{"compound": "Cu2Cr3TaS8", "space_group": "P2/m", "system": "Ti substituting for Cr (site 2 of 2), 1 in 6", "method": "DFT-PBEsol", "remark": "not the ground state", "ΔE_sub [eV]": -2.25}
{"compound": "rhombohedral AgInSeTe", "space_group": "R3m", "system": "(11-20) slab, 4.4 Å thick film", "method": "DFT-r2SCAN", "average nearest-neighbour interatomic distance [Å]": 2.632, "vertical distance between the film's topmost and bottommost nuclei [Å]": 3.428, "minimum distance between any two atoms [Å]": 2.567}
{"compound": "Se2S", "space_group": "P21", "system": "As substituting for Se (site 2 of 2), 1 in 24", "method": "r2SCAN+rVV10", "net magnetic moment of the simulation cell (spin only) [Bohr magnetons]": 1, "maximum spin magnetic moment on a single atom [Bohr magnetons]": 0.327}
{"compound": "tetragonal ordered BeSe0.5Te0.5", "space_group": "I-42d", "system": "(110) slab, 11.4 Å thick film", "method": "DFT-r2SCAN", "VBM depth below vacuum [eV]": 5.86}
{"compound": "As2Se3", "space_group": "C2/m", "system": "sheet, 1 layer", "method": "rev-vdW-DF2", "conduction band minimum below the vacuum level [eV]": 4.61}
{"compound": "monoclinic Ta4MoVC6", "space_group": "C2/m", "system": "(100) slab, 9.3 Å thick film", "method": "DFT (LDA)", "remark": "doubtful: it includes the strain energy of another functional's geometry", "E_surf [J/m^2]": 3.90}
{"compound": "SrFeB", "space_group": "P4/nmm", "system": "(100) surface, 3.7 Å film", "method": "DFT-PBEsol", "workfunction [eV]": 3.47}
{"compound": "orthorhombic ordered GeS0.5Se0.5", "space_group": "Pmc2_1", "system": "2D form, 1 ML", "method": "HSE06@PBE", "conduction band minimum below the vacuum level [eV]": 3.10}
{"compound": "CaGd2O4", "space_group": "Fd-3m", "system": "neutral O vacancy, 28-atom cell", "method": "DFT-r2SCAN", "theoretical maximum gap around the Fermi energy [eV]": 2.543, "theoretical electronic gap between occupied and empty levels [eV]": 0.757}
{"compound": "monoclinic Au3Zn5Cu3", "space_group": "Cm", "method": "optPBE-vdW", "remark": "doubtful: it includes the strain energy of another functional's geometry", "excess enthalpy over a mechanical mixture of C2/m Au3Cu8 and C2/m Au3Zn8 [meV atom⁻¹]": -49.47}
{"compound": "monoclinic BaSrTiSe4", "space_group": "P2_1/m", "system": "substitutional Nb on the Ti site, substituted fraction x = 1/4", "method": "DFT-HSE06", "ΔE_sub [eV]": 1.89}
{"compound": "HfPtGe", "space_group": "Pnma", "system": "As substituting for Ge, 1 in 8", "method": "DFT-r2SCAN", "theoretical electronic gap between occupied and empty levels [eV]": 0.000}
{"compound": "Ac2Cu2O5", "space_group": "C2/m", "method": "DFT-r2SCAN", "theoretical band gap [eV]": 0.00}
{"compound": "tetragonal TaW2Mo", "space_group": "P4mm", "system": "(110) slab, 9.0 Å thick film", "method": "DFT-HSE06", "DOS near E_F (about ±0.2 eV) [states/eV per atom]": 0.534}
{"compound": "InGaAsSb", "space_group": "P3m1", "method": "DFT-r2SCAN", "V/N [Å³/atom]": 28.7}
{"compound": "tetragonal MnFeSi4", "space_group": "P4/mmm", "method": "MS0", "DOS near E_F (about ±0.4 eV) [states/eV per atom]": 0.363, "DOS spin polarization near E_F [%]": -19.64, "maximum spin magnetic moment on a single atom [Bohr magnetons]": 0.787}
{"compound": "YScN2", "space_group": "R3m", "system": "As substituting for N (site 8 of 8), 1 in 24", "method": "MACE-MPA-0+D3(BJ) (machine-learned potential)", "ΔE_sub [eV]": 3.26}
{"compound": "tetragonal Sc4CSn2", "space_group": "I4/mmm", "system": "(001) slab, 7.4 Å thick film", "method": "DFT-r2SCAN", "VBM depth below vacuum [eV]": 3.90}
{"compound": "monoclinic Mg3PdIn", "space_group": "C2/m", "system": "(100) slab, 10.2 Å thick film", "method": "DFT-r2SCAN", "remark": "doubtful", "DOS near E_F (about ±0.2 eV) [states/eV per atom]": 0.351}
{"compound": "monoclinic ordered Cd0.5Hg0.5Te", "space_group": "P2_1/c", "system": "2D form, 1 ML", "method": "GAM", "conduction band minimum below the vacuum level [eV]": 3.97}
{"compound": "InGa4Bi", "space_group": "P6/mmm", "system": "(11-20) surface, 9.5 Å film", "method": "PBEsol+D3", "workfunction [eV]": 4.07}
{"compound": "triclinic Fe3Pd2Ni2", "space_group": "P-1", "method": "DFT-r2SCAN", "DOS near E_F (about ±0.4 eV) [states/eV per atom]": 0.757, "DOS spin polarization near E_F [%]": -65.72, "maximum spin magnetic moment on a single atom [Bohr magnetons]": 3.149}
{"compound": "trigonal IrCo3Ni2", "space_group": "P3m1", "method": "DFT-PBEsol", "ΔH_f [eV atom⁻¹]": 0.07}
{"compound": "hexagonal MgCuP", "space_group": "P6_3mc", "system": "(11-20) slab, 11.8 Å thick film", "method": "rev-vdW-DF2", "remark": "doubtful: it includes the strain energy of another functional's geometry", "E_surf [J/m^2]": 0.94}
{"compound": "monoclinic Pt2AuAg8", "space_group": "C2/m", "system": "(100) slab, 21.0 Å thick film", "method": "DFT-HSE06", "DOS near E_F (about ±0.2 eV) [states/eV per atom]": 0.264}
{"compound": "K2NiF4-type Ca2SiO4", "system": "substitutional Ag on the Ca site, substituted fraction x = 1/10", "method": "OFR2", "net magnetic moment of the simulation cell (spin only) [Bohr magnetons]": 1, "maximum spin magnetic moment on a single atom [Bohr magnetons]": 0.270}
{"compound": "rhombohedral Y3ScO6", "space_group": "R-3", "system": "substitutional Hf on the Y site, substituted fraction x = 1/12", "method": "DFT-HSE06", "a [Å]": 9.363, "lattice parameter c [Å]": 11.00, "mean dopant-site bond length (CN = 6) [Å]": 2.117, "ΔV_atom/V_atom [%]": -0.818}
{"compound": "trigonal Pt2Ge", "space_group": "P31m", "system": "substitutional Cu on the Ge site (site 1 of 2), substituted fraction x = 1/9", "method": "DFT-r2SCAN", "DOS near E_F (about ±0.4 eV) [states/eV per atom]": 0.394}
{"compound": "hexagonal Nb4AlC3", "space_group": "P6_3/mmc", "system": "substitutional Co on the Al site, with 25% cobalt", "method": "DFT-r2SCAN", "a [Å]": 3.139, "lattice parameter c [Å]": 24.06, "mean dopant-site bond length (CN = 12) [Å]": 2.921, "ΔV_atom/V_atom [%]": -1.063}
{"compound": "tetragonal Ti2ZnSn", "space_group": "I4/mmm", "system": "(100) slab, 6.0 Å thick film", "method": "DFT-HSE06", "DOS near E_F (about ±0.2 eV) [states/eV per atom]": 0.636}
{"compound": "Co3GaAl2", "space_group": "P4/mmm", "method": "DFT-PBEsol", "minimum optical phonon frequency ω_min at the Γ point (imaginary modes negative) [1/cm]": 152.6}
{"compound": "orthorhombic BiAsS3", "space_group": "Pnma", "system": "(010) slab, 3.8 Å thick film", "method": "DFT (LDA)", "E_surf [J/m^2]": 0.33}